DFT results

K3Pt2O6 in R-3 by r²SCAN → N(EF) with SOC 0.20 per eV per atom, cohesive energy with SOC 3.90 eV atom⁻¹
K2BaV3F12 in #12 by r2SCAN+U → nearest-neighbour V–F distance 1.87 Å, nearest-neighbour K–F distance 2.50 Å, nearest-neighbour Ba–F distance 2.67 Å
NiSbS in P213 by r²SCAN → 11 component of the elastic stiffness tensor in Voigt notation 191 GPa, 12 component of the elastic stiffness tensor in Voigt notation 57.5 GPa, 44 component of the elastic stiffness tensor in Voigt notation 51.0 GPa
Zr2MnFe3 in #194 by r²SCAN → normalized volume derivative of the magnetic moment, (V/M)(dM/dV) 1.18, bulk modulus B 127 GPa
Ti8Sn2Te in C2/m by r²SCAN → net magnetic moment μ 0.00 μ_B/atom
CaCu2P4 in Fddd by r²SCAN → average Bader volume per Ca atom 14.6 Å³, average Bader volume per Cu atom 14.0 Å³, average Bader volume per P atom 19.9 Å³
MnPuI6 in P-31m by r2SCAN+U+rVV10 → ΔE_hull 40 meV/atom, crystal density 5.45 g cm⁻³, formation energy E_f calculated with spin–orbit coupling (SOC) -0.988 eV atom⁻¹
VW2 in Fmmm by r²SCAN → hyperbolic spectral bandwidth Δ(ħω) 0.00 eV, average interband dielectric loss factor ε″ over the 800–2500 nm band 33
Yb2AlSbO6 in #87 by r²SCAN → E_form -2.70 eV atom⁻¹
NaAg5Cl8 in #82 by r2SCAN+rVV10 → ε2 at 3 eV excluding the intraband (Drude) term 0.18, ε2 at 5 eV excluding the intraband (Drude) term 1.3
Ta3GaN in Cmcm by r²SCAN → E_form -0.72 eV atom⁻¹
C24H30Cd2N2O10 in #2 by r2SCAN+rVV10 → nearest-neighbour H–O distance 0.98 Å, nearest-neighbour N–H distance 1.03 Å, nearest-neighbour H–C distance 1.08 Å, nearest-neighbour C–O distance 1.26 Å, first-neighbor distance r(C–C) 1.39 Å, nearest-neighbour Cd–O distance 2.27 Å
CaBi2B4O10 in #2 by r2SCAN+SOC → spin-orbit-induced spin splitting in the valence band 0.00 meV, valence-band spin-splitting coefficient α 0.00 eV Å, conduction-electron spin splitting 0.00 meV, conduction-band spin-splitting constant α 0.00 eV Å
Ba5Sb2OS in #123 by r2SCAN+rVV10 → Sb-site Vzz -0.23 ×10²¹ V/m², antimony electric field gradient (EFG) asymmetry parameter 0.00, Sb quadrupolar coupling magnitude 3.04 MHz, max. NQR freq. (Sb) 0.913 MHz, O-site Vzz 5.55 ×10²¹ V/m², oxygen electric field gradient (EFG) asymmetry parameter 0.00
Dy11Ni4In9 in #65 by r²SCAN → 5p orbital population per In atom (occupied states) 2.3, indium 5p band centre (filled states only, Fermi level at zero) -2.27 eV
Ca2SiS4 in Fddd by r²SCAN → 11 component of the elastic stiffness tensor in Voigt notation 80.4 GPa, 12 component of the elastic stiffness tensor in Voigt notation 27.2 GPa, 13 component of the elastic stiffness tensor in Voigt notation 39.0 GPa, 22 component of the elastic stiffness tensor in Voigt notation 86.9 GPa, 23 component of the elastic stiffness tensor in Voigt notation 30.0 GPa, 33 component of the elastic stiffness tensor in Voigt notation 103 GPa